Simulation summary

Crystal & System & Theory & Remark & r(Mg_attacked–O_leaving) [angstrom] & Mg–O_mol distance at the attacked Mg [angstrom] & O(molecule)–H(transferred) distance [angstrom] & Distance of the transferred hydrogen atom from the leaving oxygen atom [angstrom] \\
\hline
vitreous MgAl$_{2}$O$_{4}$ & reaction Mg-O + H2O → Mg-OH + H-O of one molecule with one Mg-O bond, at one 2.27 Å bond picked for a low transition state, with the attacked Mg bonded to 5 O, and the leaving O to 2 Al and 2 Mg at angles of 86°, 89° and 127° to the bond, in the product & r²SCAN+rVV10 & a learned potential made the glass; other bonds change too & 2.98 & 2.23 & 1.70 & 1.01 \\